DFT results

| crystal | space group | system | method | remark | result |
|---|---|---|---|---|---|
| C2H4 adsorbed on the (010) surface of ScSi with mixed Sc/Si termination (lattice parameters c < a < b) | - | - | RPBE//rev-vdW-DF2 | the same calculation in rev-vdW-DF2 missed its lab check | adsorbate binding energy (negative = attractive) -0.35 eV; formation energy w.r.t. CH4(g) + H2(g) 2.08 eV |
| a-InGaZnO (In:Ga:Zn = 2:2:1) | - | O atom (bonded to 2 In, 1 Ga and 1 Zn; 3.24 Å from the defect) at interstitial H (charge +1; as a hydroxyl; nearest metals Ga at 2.3 Å, Zn at 2.5 Å, Zn at 2.9 Å, In at 3.0 Å and In at 3.1 Å) | r²SCAN | such values missed their lab check; a learned potential made the glass | electric quadrupole coupling constant C_Q of the O-17 nucleus 1.39 MHz; EFG asymmetry parameter η 0.38 |
| the gas-phase abstraction Ru(PhEt)(chd) + OH → Ru(cyclo[C(CHCH3)CHCHCHCHCH])(chd) + H2O | - | PhEt: ethylbenzene, chd: 1,3-cyclohexadiene | transition-state theory with Eckart tunneling on r²SCAN-D4//ωB97X-D3(BJ) | not checked against measurements; in ωB97M-V at 300 °C it's limited by collisions, so only an upper bound; overstated, as the saddle lies below the reactants; a second search found a slower path, over a saddle | base-10 logarithm of the limiting high-pressure rate constant k_∞ in cm³ molecule⁻¹ s⁻¹ at 100 °C -9.3; base-10 logarithm of the limiting high-pressure rate constant k_∞ in cm³ molecule⁻¹ s⁻¹ at 200 °C -9.2; base-10 logarithm of the limiting high-pressure rate constant k_∞ in cm³ molecule⁻¹ s⁻¹ at 300 °C -9.2; base-10 logarithm of the limiting high-pressure rate constant k_∞ in cm³ molecule⁻¹ s⁻¹ at 400 °C -9.1 |
| gaseous OAc | - | name: the neutral radical of the acetato ligand | binary-encounter-Bethe (BEB) theory on Hartree-Fock orbitals with an ωB97M-V threshold | - | peak value of the total electron ionisation cross-section Q_ion 6.52 Å² |
| gas-phase oxidative addition MoCp(CO)(NO) + CH3CH2I → Mo(C2H5)CpI(CO)(NO) | - | - | ωB97X-D3(BJ) | - | q_Hirshfeld(Mo) in the product 0.44 e |
| hafnium cobalt silicide (HfCo2Si2) | #139 | - | GGA-PBEsol | not checked against measurements | areal ballistic conductance for transport normal to the (001) plane 0.782 ×10¹⁵ S/m²; areal ballistic conductance for transport normal to the (100) plane 0.521 ×10¹⁵ S/m²; areal ballistic conductance for transport normal to the (110) plane 0.504 ×10¹⁵ S/m²; areal ballistic conductance for transport normal to the (101) plane 0.561 ×10¹⁵ S/m²; areal ballistic conductance for transport normal to the (111) plane 0.531 ×10¹⁵ S/m²; average Sharvin conductance per unit area over all plane orientations 0.616 ×10¹⁵ S/m² |
| reaction Ru(Me-amd)* + O* → Ru(CH3NC(CH2)NCH3)* + OH* on Ru(10-11) | - | Me-amd: N,N'-dimethylacetamidinate | harmonic transition-state theory on RPBE//rev-vdW-DF2 | the barrier may be too low, as DFT didn't follow the whole path | log10 k_fwd (s⁻¹ per site, unit coverages) at 200 °C 5.6; log10 k_fwd (s⁻¹ per site, unit coverages) at 300 °C 6.9; log10 k_fwd (s⁻¹ per site, unit coverages) at 400 °C 7.8; log10 of the backward rate constant in site⁻¹ s⁻¹ at 300 °C and unit coverages 8.8 |
| a-InGaZnO (In:Ga:Zn = 5:1:3) | - | O atom (bonded to 1 In, 1 Ga and 1 Zn; 3.90 Å from the defect) at an O vacancy (charge +2; the missing O was bonded to 3 In; nearest metals In at 2.1 Å, In at 2.4 Å, In at 2.5 Å, Ga at 3.1 Å and Zn at 3.5 Å) | r²SCAN | such values missed their lab check; a learned potential made the glass | electric quadrupole coupling constant C_Q of the O-17 nucleus 5.79 MHz; EFG asymmetry parameter η 0.32 |
| benzotriazole adsorbed on β-Si3N4(0001) with 6.0 NH2 and 6.0 NH per nm² | - | coverage 0.67 per nm², intact | r²SCAN+rVV10 | not checked against measurements | electronic adsorption energy ΔE_ads, exothermic negative -0.79 eV |
| a-InGaZnO4 at a low density of 4.75 g/cm³ | - | Ga atom (bonded to 4 O; 3.94 Å from the defect) at interstitial H (charge +1; as a hydroxyl; nearest metals Ga at 2.5 Å, Ga at 2.7 Å, In at 2.8 Å, Ga at 3.3 Å and Ga at 3.9 Å) | LAK on r²SCAN geometries | such values missed their lab check; a learned potential made the glass; includes a lasting rearrangement of the glass | C_Q(⁷¹Ga) 13.5 MHz |
| anatase TiO2 | #141 | Cr_{Ti} | DD-RSH-CAM | a charge may not be stable; this method missed its lab check on levels | PL FWHM (300 K, electron capture, initial charge 0) 0.79 eV |
| P in fcc Cu (at the Σ5 (001) twist GB) | - | substitutional solute on the Cu site, 1.56 atoms nm⁻² | PBEsol + Landauer transport | the same calculation in r2SCAN missed its lab check on pure metals' clean boundaries; the solute changed the boundary's structure; may not be converged | RA_doped − RA_clean 0.139 fΩ m²; AR 0.299 fΩ m²; mean electron reflection probability 24.9 %; areal Landauer conductance 0.8332 ×10¹⁵ S/m² |
| densified amorphous SiO2 | - | one HF molecule, at one cell's bottleneck, in a ring of 10 Si and 10 O atoms, centred 2.1 Å from the nearest atom of the undisturbed glass, closest contact H to O 1.61 Å | transition-state theory on r²SCAN+rVV10 | not checked against measurements; the glass is a bond-switching model; may hold only below about 10^4 Pa; uncertain by an order of magnitude or more; a real film may be far more permeable | base-10 logarithm of the gas permeability of that cell in mol/(m·s·Pa) at 25 °C in the dilute limit -20.3 |
| ferroelectric orthorhombic HfO2 | - | Mo_{Hf} | DD-RSH-CAM | - | nearest-neighbour Mo–O distance, charge state +2 1.76 Å; Mo dopant offset from the lattice site at q = +2 0.03 Å; nearest-neighbour Mo–O distance, charge state +1 1.89 Å; Mo dopant offset from the lattice site at q = +1 0.03 Å; nearest-neighbour Mo–O distance, charge state 0 2.02 Å; Mo dopant offset from the lattice site at q = 0 0.05 Å |
| C2/m β-Ga2O3 with 8.33% Sn-for-Ga substitution (3.2×10²¹ dopants per cm³) | - | neutral dopant in a periodic supercell, site coordinated by 6 O, undoped r2SCAN lattice parameters, C_s site symmetry, without SOC | TASK on r²SCAN geometries | the same calculation in HSE06 missed its lab check | m*_opt (electrons) 0.622 m₀; ħω_p 2.65 eV |
| an isolated pair of neutral B and Rh atoms | - | lowest electronic state found, relative to the separate atoms | scalar-relativistic Hartree-Fock | not checked against measurements | potential energy of interaction with the atoms 0.4 Å apart 888.4 eV; potential energy of interaction with the atoms 0.45 Å apart 641.3 eV; potential energy of interaction with the atoms 0.5 Å apart 475.0 eV; potential energy of interaction with the atoms 0.6 Å apart 273.8 eV; potential energy of interaction with the atoms 0.7 Å apart 161.3 eV; potential energy of interaction with the atoms 0.8 Å apart 92.96 eV |